First-principles data

Crystal; Symmetry; Case; Method; Remark; Result; expt.
monoclinic Pb3Sb8S15; C2/c; -; r2SCAN+rVV10; -; formation energy -0.41 eV per atom; -
Ir4Si5; P21/m; -; r²SCAN; -; "width of the photon-energy interval showing hyperbolic behaviour 0.21 eV; CIE 1976 a,b chroma 2; color coordinate L* 70; CIE a* -2; yellowness (b*) -1; smallest principal value of ħω_p 2.14 eV"; -
cubic K3SbTe3; P2_13; temperature: 600, bands: hse06, doping: 21; r2SCAN's bands fitted to HSE06's (with spin-orbit coupling); -; band gap Eg used in the calculation (HSE06 including spin–orbit interaction, overlap counted as negative) 2.17 eV; -
orthorhombic Li2AgPO4; Pmn2_1; -; HSE06; -; magnetization M 0.00 μ_B/atom; -
monoclinic LiAlGeSi6As2; P2_1/m; -; r²SCAN; -; formation energy -0.20 eV per atom; -
monoclinic Na2InAlSn4; P2_1; (001) facet; r2SCAN+rVV10; -; γ_surf 0.75 J/m²; -
trigonal PtZr2Se6; P-31m; -; r2SCAN+rVV10, without spin-orbit coupling, over all directions; -; electron band mass 1.07 mₑ; -
trigonal Mn2Be6SnAs6; P-31m; -; r²SCAN; -; "calculated density 4.90 g/cm^3; decomposition energy (negative if stable) 104 meV atom⁻¹; cohesive energy Ec 3.47 eV per atom"; -
hexagonal Pt2Te3; P6_3/mmc; -; r2SCAN+D4; -; bulk elastic modulus 64 GPa; -
hexagonal Y2CF2; P6_3mc; -; r²SCAN; -; "shear modulus 65 GPa; Young modulus 160 GPa"; -
trigonal Ba10AgAuV6O24; P-3; -; r2SCAN+U; -; magnetization M 0.00 μ_B/atom; -
Ti4N3; R-3m; -; r2SCAN with the coupling to phonons; -; r2SCAN electronic specific heat coefficient γ, including any spin-orbit correction 11.23 mJ/(mol K²); -
orthorhombic Cs2TlInAs2; Ibam; (010) facet; r2SCAN+rVV10; -; ionization potential 1.40 eV; -
monoclinic La2Si2As2P3H; P2_1; (102) facet; r²SCAN; -; γ_surf 0.63 J/m²; -
rhombohedral Pb4Sb3; R-3m; -; rev-vdW-DF2; -; formation energy 0.03 eV per atom; -
orthorhombic HfTiO4; P2_12_12_1; -; r²SCAN; -; calculated electronic band gap 3.02 eV; HfTiO4 (orthorhombic, Pbcn): optical gap = 3.42 eV (film, annealed, indirect allowed transition, XPS Hf:Ti 0.38:0.62, optical absorption)
cubic CoS; F-43m; temperature: 300; r²SCAN; without scattering by spins; "phonon thermal conductivity κph in the direction where it is highest, from the Boltzmann equation with r2SCAN at 300 K 67.49 W/mK; isotropic average of the lattice thermal conductivity tensor at 300 K without isotopic disorder (phonon Boltzmann equation, r2SCAN meta-GGA) 68.04 W/mK; κph,a (300 K, r2SCAN BTE) 67.49 W/mK; lattice thermal cond. κ_latt ∥ b (T = 300 K, r2SCAN, Boltzmann eq.) 67.49 W/mK; lattice thermal conductivity κL in the c direction at 300 K from the phonon BTE with the r2SCAN functional 67.49 W/mK"; -
Pd2HfS4; I41/a; -; Meep, on r2SCAN with the gap of HSE06; -; "extinction ratio of the wire-grid polariser at a wavelength of 248 nm 47.9 dB; wire-grid transmittance T at λ = 248 nm 39 %"; -
monoclinic CuMg4O5; C2; -; r2SCAN+U; -; "calculated density 4.27 g/cm^3; decomposition energy (negative if stable) 20 meV atom⁻¹"; -
tetragonal CuCo2O4; I4_1/amd; -; r²SCAN; -; formation energy -1.19 eV per atom; -
orthorhombic In5Ga2; Ibam; -; r²SCAN; -; V/N 24.1 Å³ per atom; -
Na2TlBi3; P-3m1; -; r2SCAN+rVV10; -; V/N 33.2 Å³ per atom; -
orthorhombic Cs2TlCuVTe4; P2_12_12_1; -; r²SCAN; -; "calculated density 5.31 g/cm^3; decomposition energy (negative if stable) 9 meV atom⁻¹; cohesive energy Ec 3.07 eV per atom"; -
half-Heusler TaPtGa; -; temperature: 300; r²SCAN; -; lattice thermal conductivity κL in the c direction at 300 K from the phonon BTE with the r2SCAN functional 30.41 W/mK; -
tetragonal RbBa2Zr2N4F; I4/mmm; -; r²SCAN; -; decomposition energy (negative if stable) 37 meV atom⁻¹; -
MgO; -; temperature: 300; r²SCAN; -; "phonon thermal conductivity κph in the direction where it is highest, from the Boltzmann equation with r2SCAN at 300 K 58.23 W/mK; isotropic average of the lattice thermal conductivity tensor at 300 K without isotopic disorder (phonon Boltzmann equation, r2SCAN meta-GGA) 66.47 W/mK; four-phonon contribution to the total scattering rate of heat-carrying phonons at 300 K (BTE, r2SCAN) 10.3 %; mean free path above which phonons carry half of the heat at 300 K (Boltzmann transport, r²SCAN) 43.5 nm; κph,a (300 K, r2SCAN BTE) 58.23 W/mK; lattice thermal cond. κ_latt ∥ b (T = 300 K, r2SCAN, Boltzmann eq.) 58.23 W/mK"; thermal conductivity = 37.7 W/(m K) (cubic, 311 K)
tetragonal Zn5BeSe4Br4; P-42m; -; HSEsol; -; "calculated lowest direct bandgap 3.42 eV; calculated density 4.62 g/cm^3; decomposition energy (negative if stable) 20 meV atom⁻¹"; -
monoclinic Li3Sr3La5O12; Pm; (100) facet; r²SCAN; -; γ_surf 0.95 J/m²; -
monoclinic CaHf3S6; C2/m; (131) facet; PBEsol; -; γ_surf 0.53 J/m²; -
monoclinic MgMnF4; P2/c; -; r2SCAN+U; -; calculated lowest direct bandgap 4.17 eV; -
monoclinic SrPt4As6; C2/c; -; HSE06; -; "calculated lowest direct bandgap 0.52 eV; calculated density 10.15 g/cm^3; decomposition energy (negative if stable) -51 meV atom⁻¹"; -
LiGa2SbTe2; I-4m2; -; r2SCAN+rVV10; -; magnetization M 0.00 μ_B/atom; -